AM05 predicts that A15 SnZr3 has an E_form of -0.42 eV atom⁻¹. DFT (r2SCAN) gives MnFe4Ni3 [C2] an E_form of 0.00 eV atom⁻¹. SCAN+rVV10 gives Cu3Ni3Sc2 [R32, no. 155] (remark: doubtful: it includes the strain energy of another functional's geometry) an E_form of -0.29 eV atom⁻¹. DFT (LDA) gives A15-type V3Ge (remark: doubtful: it includes the strain energy of another functional's geometry) an E_form of -0.37 eV atom⁻¹. In the lab, it shows a formation enthalpy of -141.2 kJ/mol (cubic, 298 K).